First-principles data

We ran a fit to the RPA's screening (on r2SCAN's bands) on HgCdBe2S4 in I-42m and found that its inverse range of the dielectric screening is 1.28 Å⁻¹. We ran a fit to the RPA's screening (on r2SCAN's bands) on Mg$_{3}$Te$_{2}$Se in Cc and found that its inverse range of the dielectric screening is 1.11 Å⁻¹. When Nb2O5 in C2 is calculated with a fit to the RPA's screening (on r2SCAN's bands), the inverse range of the dielectric screening is 1.44 Å⁻¹. When NbTl$_{3}$S$_{4}$ in I-43m is calculated with a fit to the RPA's screening (on r2SCAN's bands), the inverse range of the dielectric screening is 1.19 Å⁻¹. We ran a fit to the RPA's screening (on r2SCAN's bands) on stannite-type GaZn$_{2}$CuSe$_{4}$ and found that its inverse range of the dielectric screening is 1.21 Å⁻¹. We ran a fit to the RPA's screening (on r2SCAN's bands) on RbInO2 in R-3m and found that its inverse range of the dielectric screening is 1.40 Å⁻¹. We ran a fit to the RPA's screening (on r2SCAN's bands) on MgAl2Te2S2 in R-3m and found that its inverse range of the dielectric screening is 1.17 Å⁻¹. We ran a fit to the RPA's screening (on r2SCAN's bands) on ScCuSrTe$_{3}$ in Cmcm and found that its inverse range of the dielectric screening is 1.22 Å⁻¹. We ran a fit to the RPA's screening (on r2SCAN's bands) on TiRb$_{2}$TeO$_{6}$ in R3 and found that its inverse range of the dielectric screening is 1.35 Å⁻¹. We ran a fit to the RPA's screening (on r2SCAN's bands) on Hg$_{2}$MgTe$_{3}$ in Cc and found that its inverse range of the dielectric screening is 1.10 Å⁻¹. When SnHgS$_{3}$ in P2$_{1}$/m is calculated with a fit to the RPA's screening (on r2SCAN's bands), the inverse range of the dielectric screening is 1.24 Å⁻¹. We ran a fit to the RPA's screening (on r2SCAN's bands) on ZrOTe in P4/nmm and found that its inverse range of the dielectric screening is 1.31 Å⁻¹. When Ga$_{2}$Na$_{2}$GeS$_{6}$ in Fdd2 is calculated with a fit to the RPA's screening (on r2SCAN's bands), the inverse range of the dielectric screening is 1.18 Å⁻¹. We ran a fit to the RPA's screening (on r2SCAN's bands) on ordered ZnSe$_{0.8}$S$_{0.2}$ in P3m1 and found that its inverse range of the dielectric screening is 1.23 Å⁻¹. We ran a fit to the RPA's screening (on r2SCAN's bands) on monoclinic Mo$_{2}$HfO$_{8}$ in C2/c and found that its inverse range of the dielectric screening is 1.38 Å⁻¹. We ran a fit to the RPA's screening (on r2SCAN's bands) on CdTlLiSe$_{3}$ in Cm and found that its inverse range of the dielectric screening is 1.13 Å⁻¹.